Calculated properties

| formula | case | method | remark | net Cu loading per cycle at T = 400 °C [atoms/nm²] |
|---|---|---|---|---|
| Cu(111) substrate under thermal ALD of Cu (Cu(hfac)(cod) dose, then N2H4) | doses: 10 Pa for 2 s then 100 Pa for 10 s, with 5 s purges, cod: 1,5-cyclooctadiene, hfac: hexafluoroacetylacetonate | a mean-field microkinetic model on rev-vdW-DF2 (worse than guessing on published processes) | this model missed its lab check; the precursor already loosens a ligand as it lands; the model has no sink for the precursor's carbon, so any that stays limits growth; self-limited growth, with solid C favoured | 2.3 |